First-principles data

## Cu4Mn2SnPtS8 in Amm2
DFT (PBEsol) results
mean distance from Pt to its 4 nearest neighbours: 2.336 Å